Ta2AlC MAX phase (P6_3/mmc), Be on the Al site, site fraction 1/8 | DFT-HSE06 | density of states within about 0.4 eV of the Fermi level 0.251 states/eV per atom
Zr5Te4 (I4/m), (001) surface plane, 5.7 Å slab | HISS | work function 3.6 eV
BaCaLa (P4/nmm), neutral La vacancy, 24 atoms per supercell | DFT-r2SCAN | density of states within about 0.4 eV of the Fermi level 1.391 states/eV per atom
KLaGeSe4 (P2_1), Cl on the Se site (site 4 of 4), site fraction 1/16 | DFT-r2SCAN | substitution energy 0.1 eV